r²SCAN+rVV10 gives the band of the rock of SiH3 bonded to Si (mixed with the rock of SiH2 bonded to two Si; 2 modes per cell) at the reacting site before the step Si2H5* → SiH* + SiH4(g) (at two bonded surface atoms (Si-Si2H5 and Si-H)) on otherwise H-saturated Si(110) surface (in-plane cell area of 1.3 nm²) a harmonic wavenumber (intensity-weighted mean) of 507 cm-1. r²SCAN+rVV10 gives the band of the bend of OH bonded to Si (the higher in wavenumber of 2 such; one mode per cell) at the reacting site before the step O-H* + O-SiH3* → (O)2SiH2* + H2 (earlier: SiH3(NiPr2) binds at O-H and loses NiPr2 as HNiPr2) on amorphous SiO2 with 4.1 OH per nm² (1.5 nm² cell) (remark: such values missed their lab check in r2SCAN+rVV10; one small patch, and a learned potential made the glass) a harmonic wavenumber of 1107 cm-1. r2SCAN meta-GGA gives O on N's site next to Si on N's site in β-Si3N4 (space group P63/m) (charge -2, C1 symmetry, local vibrational mode: the only one, in a phonon gap) (remark: its lab check passed, but had no case like this; may lie within the host's longitudinal optical band) a harmonic wavenumber of 754 cm-1. ωB97X-D3(BJ) gives gaseous InClBr (name: bromochloroindium) a harmonic wavenumber (mode 1 of 3 in ascending order) of 75 cm-1, a harmonic wavenumber (mode 2 of 3 in ascending order) of 250 cm-1 and a harmonic wavenumber (mode 3 of 3 in ascending order) of 357 cm-1. DFT (PBEsol) predicts that the band of the O-H stretch of OH bonded to two Hf (one mode per cell) at the reacting site after the step OH* + EtSH → SEt* + H2O on hydroxylated monoclinic HfO2(-111), with 2.3 terminal OH and 2.3 bridging OH per nm² (1.3 nm² cell) (remark: such values missed their lab check in r2SCAN+rVV10; the product may have lower forms) has a harmonic wavenumber of 3678 cm-1. HSE06 at r²SCAN's lattice gives a Mg_Al-H_i pair in α-alumina (space group R-3c, #167) (charge 0, C1 symmetry, local vibrational mode: the 3rd highest of 3, a bend or wag of H across its bond to O) a harmonic wavenumber of 1035 cm-1. RPBE at r²SCAN's lattice predicts that a N_i-N_i pair in 4H-silicon carbide (space group P6_3mc, #186) (4H polytype, charge -2, Cs symmetry, local vibrational mode: the 2nd highest of 6 found about its light atoms, mainly a stretch of C-N) (remark: further local modes may be missing) has a harmonic wavenumber of 1126 cm-1. RPBE at r²SCAN's lattice gives Be on Ga's site next to S on O's site in β-Ga2O3 (space group C2/m) (charge +3, at a 6-fold site of Ga and a 4-fold site of O, C1 but nearly Cs symmetry, local vibrational mode: the highest of 3) (remark: its lab check passed, but had no case like this; the structure may be metastable in r2SCAN) a harmonic wavenumber of 892 cm-1.